{"compound": "single C atom adsorbed on a suspended 2H-WSe2 monolayer", "method": "r2SCAN+rVV10", "remark": "the same atoms are lower as another defect; not checked against measurements", "binding energy of the free neutral atom to the sheet (positive if bound) [eV]": 1.57}
{"compound": "single B atom adsorbed on a suspended 2H-WS2 monolayer", "method": "HSE06", "remark": "the same atoms are lower as another defect; not checked against measurements", "binding energy of the free neutral atom to the sheet (positive if bound) [eV]": 1.95}
{"compound": "an adatom of Pt on free-standing monolayer 2H-MoS2", "method": "r2SCAN+rVV10", "remark": "not checked against measurements", "binding energy of the free neutral atom to the sheet (positive if bound) [eV]": 3.12}
{"compound": "free-standing 2H-MoTe2 monolayer with an Cr interstitial inside the layer", "method": "rev-vdW-DF2", "remark": "its spin or shape changed in this method; not checked against measurements", "binding energy of the free neutral atom to the sheet (positive if bound) [eV]": 2.76}
{"compound": "an adatom of Ti on free-standing monolayer 1T-HfS2", "method": "HSE06", "remark": "not checked against measurements", "binding energy of the free neutral atom to the sheet (positive if bound) [eV]": 3.48}
{"compound": "an adatom of Al on free-standing monolayer 1T-PtSe2", "method": "rev-vdW-DF2", "remark": "depends on the cell's size; the same atoms are lower as another defect; not checked against measurements", "binding energy of the free neutral atom to the sheet (positive if bound) [eV]": 2.34}
{"compound": "single Cu atom adsorbed on a suspended 2H-MoSe2 monolayer", "method": "HSE06", "remark": "not checked against measurements", "binding energy of the free neutral atom to the sheet (positive if bound) [eV]": 0.86}
{"compound": "interstitial Se inside the layer in free-standing monolayer InSe", "method": "r2SCAN+rVV10", "remark": "not checked against measurements", "binding energy of the free neutral atom to the sheet (positive if bound) [eV]": 2.66}
{"compound": "Cl_ads on free-standing monolayer penta-PdS2", "method": "r2SCAN+rVV10", "remark": "not checked against measurements", "binding energy of the free neutral atom to the sheet (positive if bound) [eV]": 1.45}
{"compound": "an adatom of Mo on free-standing monolayer h-BN", "method": "HSE06", "remark": "not checked against measurements", "binding energy of the free neutral atom to the sheet (positive if bound) [eV]": 0.02}
{"compound": "Sb adatom on free-standing monolayer GaS", "method": "HSE06", "remark": "not checked against measurements", "binding energy of the free neutral atom to the sheet (positive if bound) [eV]": 0.02}
{"compound": "Ni adsorbed on free-standing monolayer 1T-SnS2", "method": "r2SCAN+rVV10", "remark": "not checked against measurements", "binding energy of the free neutral atom to the sheet (positive if bound) [eV]": 4.38}